We ran DFT-HSE06 on rhombohedral ordered PbS0.5Te0.5 (space group R-3m) and found that its theoretical widest gap in the density of states around E_F is 1.011 eV and its theoretical gap between the highest occupied and lowest unoccupied levels is 1.011 eV.